Simulation summary

When N_{i} in a-Sc40O60 (site average) is calculated with HSE06 hybrid DFT (remark: this method failed its lab check; a learned potential made the glass; often metastable), the trap level E_t − E_v (0/2−) is 2.99 eV and the trap depth E_c − E_t (0/2−) is 2.47 eV. When a-As41Ge28Se31 is calculated with r²SCAN+rVV10 (remark: a learned potential made the glass; this method failed its lab check; its conductivities tend to be low), the k_AF (T = 300 K) is 0.181 W/mK and the coefficient of thermal diffusivity at 300 K is 0.124 mm²/s.